Computed values

| compound | symmetry | case | method | remark | hole mass (harmonic mean over directions) [m_e] |
|---|---|---|---|---|---|
| S4 Se2 Sn3 | R3, #146 | - | DFT (LDA) | doubtful | 0.593 |
| Be2 Ge2 P1 Sb3 | C2, #5 | - | DFT-HSE06 | - | 0.167 |
| In1 S1 | R-3m, #166 | atomically thin sheet, 2L | DFT (LDA) | - | 4.027 |
| Bi1 Cl4 Se1 Te1 | P-1, #2 | - | vdW-DF-cx | doubtful | 2.333 |